Calculated properties

ωB97X-D3(BJ) gives gaseous AlMe2Br⁻ (doublet, anion of: bromodimethylaluminium) a zero-point energy of 1.940 eV.
ωB97X-D3(BJ) gives gaseous LuS⁺ (singlet, cation of: lutetium monosulfide) a zero-point energy of 0.034 eV and a harmonic wavenumber of 544 cm-1.
ωB97X-D3(BJ) gives gaseous CF3CF2CH3 (name: 1,1,1,2,2-pentafluoropropane) a zero-point energy of 1.779 eV.
ωB97X-D3(BJ) predicts that gaseous CrF2⁻ (sextet, anion of: chromium difluoride) has a zero-point energy of 0.072 eV.
ωB97X-D3(BJ) predicts that gaseous Ru(OH)2⁻ (quartet, anion of: dihydroxoruthenium) has a zero-point energy of 0.647 eV, a lowest harmonic wavenumber of 134 cm-1 and a highest harmonic wavenumber of 3876 cm-1.
ωB97X-D3(BJ) predicts that gaseous PtBr2(CO)⁻ (doublet, anion of: dibromo(carbonyl)platinum) has a zero-point energy of 0.259 eV, a lowest harmonic wavenumber of 54 cm-1 and a highest harmonic wavenumber of 2096 cm-1.
ωB97X-D3(BJ) predicts that gaseous BBr3(OMe2)⁺ (doublet, cation of: tribromo(dimethyl ether)boron) has a zero-point energy of 2.446 eV.
ωB97X-D3(BJ) predicts that gaseous MoBr2⁺ (quartet, cation of: molybdenum dibromide) has a zero-point energy of 0.047 eV.
ωB97X-D3(BJ) gives gaseous BiI⁻ (doublet, anion of: bismuth monoiodide) (remark: a ground state's spin is unsure) a zero-point energy of 0.010 eV and a harmonic wavenumber of 159 cm-1.
ωB97X-D3(BJ) predicts that gaseous InOCl⁻ (doublet, anion of: chlorooxoindium) has a zero-point energy of 0.052 eV.
ωB97X-D3(BJ) gives gaseous Sn(NCO)4⁺ (doublet, cation of: tetrakis(isocyanato)tin) a zero-point energy of 1.402 eV.
ωB97X-D3(BJ) gives gaseous CH2SiMe3⁺ (singlet, rearranged, cation of: trimethylsilylmethyl radical) a zero-point energy of 3.791 eV.
ωB97X-D3(BJ) gives gaseous PhCN (name: benzonitrile) a zero-point energy of 2.735 eV.
ωB97X-D3(BJ) gives gaseous BF3(py) (name: trifluoro(pyridine)boron) a zero-point energy of 2.867 eV.
ωB97X-D3(BJ) predicts that gaseous AlEt3 (name: triethylaluminium) has a zero-point energy of 5.287 eV.
ωB97X-D3(BJ) predicts that gaseous ZrCp⁻ (triplet, anion of: (cyclopentadienyl)zirconium) has a zero-point energy of 2.252 eV.
ωB97X-D3(BJ) predicts that gaseous Ni(PF3)3⁻ (doublet, anion of: tris(trifluorophosphine)nickel) has a zero-point energy of 0.831 eV.
ωB97X-D3(BJ) gives gaseous TeO2Cl2⁻ (doublet, anion of: dichlorodioxotellurium) a zero-point energy of 0.178 eV, a lowest harmonic wavenumber of 95 cm-1 and a highest harmonic wavenumber of 907 cm-1.
ωB97X-D3(BJ) gives gaseous [LiI]2 (name: lithium iodide dimer) a zero-point energy of 0.116 eV.
ωB97X-D3(BJ) predicts that gaseous LaBr2⁻ (singlet, anion of: lanthanum dibromide) has a zero-point energy of 0.028 eV.
ωB97X-D3(BJ) predicts that gaseous SiFCl2I (name: dichlorofluoroiodosilane) has a zero-point energy of 0.216 eV, a lowest harmonic wavenumber of 123 cm-1 and a highest harmonic wavenumber of 932 cm-1.
ωB97X-D3(BJ) predicts that gaseous TiEt (name: ethyltitanium) has a zero-point energy of 1.704 eV, a lowest harmonic wavenumber of 120 cm-1 and a highest harmonic wavenumber of 3092 cm-1.
ωB97X-D3(BJ) gives gaseous RuBr2(CO)⁺ (quartet, cation of: dibromo(carbonyl)ruthenium) (remark: a ground state's spin is unsure) a zero-point energy of 0.273 eV, a lowest harmonic wavenumber of 47 cm-1 and a highest harmonic wavenumber of 2301 cm-1.
ωB97X-D3(BJ) gives gaseous SbOF3⁺ (doublet, cation of: trifluorooxoantimony) a zero-point energy of 0.234 eV and a highest harmonic wavenumber of 784 cm-1.
ωB97X-D3(BJ) gives gaseous GeMe3(NEt2) (name: (diethylamino)trimethylgermane) a zero-point energy of 6.811 eV.
ωB97X-D3(BJ) predicts that gaseous Ru(EtCp)Me(CO)2⁻ (doublet, anion of: dicarbonyl(ethylcyclopentadienyl)(methyl)ruthenium) has a zero-point energy of 5.243 eV.
ωB97X-D3(BJ) predicts that gaseous Ru(EtCp)Me⁻ (doublet, anion of: (ethylcyclopentadienyl)(methyl)ruthenium) (remark: a ground state's spin is unsure) has a zero-point energy of 4.739 eV.
ωB97X-D3(BJ) predicts that gaseous SiH2(thf)⁻ (doublet, in loosely held pieces, anion of: dihydrido(tetrahydrofuran)silicon) has a zero-point energy of 3.549 eV.
ωB97X-D3(BJ) gives gaseous TiMeCl3 (name: trichloro(methyl)titanium) a zero-point energy of 1.075 eV, a lowest harmonic wavenumber of 111 cm-1 and a highest harmonic wavenumber of 3159 cm-1.
ωB97X-D3(BJ) gives gaseous Ru(allyl)Br(CO)2⁺ (doublet, cation of: (allyl)bromodicarbonylruthenium) a zero-point energy of 2.450 eV.
ωB97X-D3(BJ) gives gaseous LuI⁻ (doublet, anion of: lutetium monoiodide) (remark: more diffuse functions might bind the anion more) a zero-point energy of 0.010 eV and a harmonic wavenumber of 167 cm-1.
ωB97X-D3(BJ) predicts that gaseous InPhCl2⁻ (doublet, anion of: dichloro(phenyl)indium) has a zero-point energy of 2.503 eV.